First-principles data

According to r²SCAN+rVV10, an isolated Mo adatom on Cu(111) with 25% Co in the top layer (remark: this method missed its lab check on metal adatoms; functionals disagree on its spin; the added element's arrangement is assumed) has a ΔE$_{ads}$ from the free atom (negative = exothermic) of -2.861 eV.